Calculated properties

CuMoF$_{5}$ (P-1) by r2SCAN+U → largest atomic moment 1.71 μB, magnetisation 0.25 T
Co$_{3}$NiCu$_{6}$ (R3m) by r2SCAN (remark: the magnetic order is undecided) → largest atomic moment 1.98 μB, magnetisation 0.00 T, size of the spin polarisation at Fermi level 0.00 %, lead of parallel spins over the best other order -1 meV per magnetic atom
CuCrTiO$_{4}$ (C2/m) by r2SCAN+U (remark: the magnetic order is undecided) → largest atomic moment 2.48 μB, magnetisation 0.08 T, lead of parallel spins over the best other order -2 meV per magnetic atom
Co$_{6}$PdPt (Fm-3m) by PBEsol → largest atomic moment 1.78 μB, magnetisation 1.37 T, size of the spin polarisation at Fermi level 75 %, lead of parallel spins over the best other order 122 meV per magnetic atom